| Formula | Space group | Method | Volume [Å³ per atom] |
|---|---|---|---|
| SnAuAgSrSe₄ | C2 | PBEsol | 26.5 |
| Mg₂CdS₂Se | Cm | WC | 24.8 |
| Co₈Mo | I4/mmm | PET-OMat-S (machine-learned potential) | 11.2 |
| CdPbAsSb | I212121 | PBEsol | 32.5 |
| Ba3AlGaGeSi | Cc | MACE-MPA-0 (machine-learned potential) | 31.3 |
| IrFeLaSi₂ | I-4m2 | PBEsol | 16.6 |
| RuPt5 | P4/mmm | r²SCAN+SOC | 15.0 |
| Fe₂Sb₂SeS | P-1 | r2SCAN | 17.2 |
| VTe₂H | R3m | PET-OMat-S+D3(BJ) (machine-learned potential) | 17.4 |
| Sn₈Cu₂Au₃Pd | Pm | PET-MAD-S 1.6 (machine-learned potential) | 22.2 |
| Sn₂Pb₃Se₂Te₃ | R3m | r2SCAN | 31.6 |
| Sr2CdSb2 | Cmc21 | HSE06 | 34.1 |
| titanium orthosilicate | P6₃mc | HSE06 | 20.3 |
| K₈Au₄P₂BiSb | Imm2 | r2SCAN | 31.7 |
| IrYSi₃ | I4mm | PBEsol | 16.8 |
| Cu₃Pt₄ | I4/mmm | MEAM (force field) | 13.7 |
| BiLa₆Se₅ | C2/m | r2SCAN | 29.9 |
| Al₅V₄ | I4/mmm | PET-OMat-S (machine-learned potential) | 14.5 |
| VCu₃STe₃ | R3m | PBEsol | 23.0 |
| Sn₂ZnHgSb₄ | Ama2 | r2SCAN | 33.4 |
| BaSrSnGeN4 | I-4 | r2SCAN | 16.5 |
| ScTlSe2 | R-3m | r²SCANh+SOC | 26.0 |
| PdPt₆Mo | P4/mmm | r2SCAN | 15.2 |
| WV₃O₈ | Immm | r2SCAN | 10.4 |